Computed values

[vdW-DF3-opt2] Cu₉Al₂In (Immm) (remark: doubtful: it includes the strain energy of another functional's geometry): E_mix (ref. Cu₃Al and Cu₃In, both Fm3̄m) = 1.666 meV per atom